| compound | space group | system | method | remark | isotropic ⁷³Ge hyperfine coupling a [MHz] | axial ⁷³Ge hyperfine coupling b (A∥ = a + 2b) [MHz] |
|---|---|---|---|---|---|---|
| diamond-cubic Ge | Fd-3m | Mn on Ge's site, at the measured lattice, charge -2, spin 5/2, about Td symmetry, nucleus: Ge with 4 Ge at 2.44 to 2.45 Å, 6.19 Å from the atom with the most spin, mean of 12 alike | PBEsol on HSE06 geometries | the isotropic part lacks core polarization | -2.46 | -0.12 |
| rutile GeO2 | - | substitutional Ag impurity at the Ge site, charge -1, spin 1, about D2h symmetry, nucleus: Ge with 6 O at 1.84 to 1.92 Å, 3.44 Å from the atom with the most spin, mean of 4 alike | PBEsol on HSE06 geometries | the isotropic part lacks core polarization | -0.69 | -0.14 |
| zinc-blende Si0.5Ge0.5 | F-43m | defect pair of a missing Si atom and a substitutional Sn impurity at the Ge site, an ordered alloy, charge 0, spin 1, about C3v symmetry, nucleus: Ge with 4 Si at 2.40 to 2.44 Å, 4.04 Å from the atom with the most spin, mean of 3 alike | r2SCAN on HSE06 geometries | the ground state is unsure; probably depends on the cell's size; the isotropic part lacks core polarization | -2.67 | -0.66 |